First-principles data

[r2SCAN meta-GGA] perovskite rubidium copper trifluoride [I4/mcm]: elastic constant C33 = 142.3 GPa, elastic constant C44 = 35.68 GPa, Poisson's ratio (Hill) = 0.292, longitudinal sound velocity vl (polycrystalline) = 3.918 km/s, aggregate shear-wave velocity VS = 2.123 km/s, Debye temperature from elastic constants = 293.0 K
[DFT (PBEsol)] V4GaC3 [P63/mmc]: elastic constant C33 = 414.7 GPa, elastic constant C44 = 186.1 GPa, Poisson's ratio (Hill) = 0.205
[DFT (PBEsol)] Pt7Ga2Sn [I4/mmm]: elastic constant C33 = 265.4 GPa, elastic constant C44 = 66.66 GPa, Poisson's ratio (Hill) = 0.364, longitudinal sound velocity vl (polycrystalline) = 4.166 km/s, aggregate shear-wave velocity VS = 1.924 km/s, Debye temperature from elastic constants = 255.3 K
[r2SCAN meta-GGA] Pt8Cu [I4/mmm]: elastic constant C33 = 337.4 GPa, elastic constant C44 = 99.26 GPa, Poisson's ratio (Hill) = 0.361